r²SCAN+rVV10 run on bare W(110) slab, tetrakis(dimethylamido)molybdenum adsorbed on a full inhibitor layer of butanethiol (bound by BuSH → C4H9S* + ½ H2; 6.1 per nm²), 1.48 nm² supercell finished: shortest distance from the molecule's H to an inhibitor's H = 2.27 Å, height of the precursor's Mo above the undisturbed layer's top heavy atom = 4.4 Å, net Bader charge of the adsorbed molecule = 0.03 e
r²SCAN+rVV10 run on bare Cu(111) slab, (tert-butylimido)tris(dimethylamido)tantalum adsorbed on a full inhibitor layer of aniline (bound by aniline → C6H6N* + ½ H2; 5.4 per nm²), less one molecule per cell,, 1.48 nm² supercell finished: shortest distance from the molecule's H to an inhibitor's H = 2.15 Å, height of the precursor's Ta above the undisturbed layer's top heavy atom = 4.1 Å, net Bader charge of the adsorbed molecule = 0.00 e